Calculated properties

compound; space group; case; method; remark; result
CLaSc; Pmmn; Y substitutional on La, on 1 of 12 sublattice sites; HSE06; -; substitution energy -0.16 eV
Bi2S3; P-1; Si substitutional on Bi (site 2 of 3), on 1 of 12 sublattice sites; r2SCAN; doubtful: the result may have an error that comes from the set-up or the analysis; mean distance from the doped site to its 6 nearest neighbours 2.638 Å